DFT results

At the r²SCAN+rVV10 level, a (1-20)-oriented Sn7Te2Cl10 surface in P1 shows a surface energy of 0.27 J/m2.
According to DFT (r2SCAN), a (100)-oriented YbMgB24C4 surface in Imm2 has a surface energy of 2.68 J/m2.
At the DFT (r2SCAN) level, a (113)-oriented NdCuSb2 surface in P4/nmm shows a surface energy of 0.83 J/m2.
According to r²SCAN+rVV10, a (100)-oriented TlSn2Br5 surface in P21/c has a surface energy of 0.27 J/m2.
At the DFT (r2SCAN) level, a (10-11)-oriented LaOs3IrSb12 surface in R-3 (remark: may be polar) shows a surface energy of 1.19 J/m2.
At the DFT (r2SCAN) level, a (001)-oriented NiPd3Si4 surface in P21/m (ISPIN = 1) shows a surface energy of 1.43 J/m2.
According to DFT (r2SCAN), a (110)-oriented TiGeO4 surface in Cmmm has a surface energy of 1.05 J/m2.
At the DFT (r2SCAN) level, a (110)-oriented SiP surface in P42/m shows a surface energy of 0.63 J/m2.
According to DFT (r2SCAN), the (101) surface of AgZnAuI4 in I-4 (another cut) has a surface energy of 0.11 J/m2.
At the DFT (r2SCAN) level, a (110)-oriented SnGe2N2 surface in Cmc21 shows a surface energy of 1.04 J/m2.
According to r²SCAN+rVV10, a (001)-oriented ScSbTe surface in P4/nmm has a surface energy of 0.56 J/m2.
At the DFT (r2SCAN) level, a (021)-oriented KHg2AlTe4 surface in C2221 shows a surface energy of 0.25 J/m2.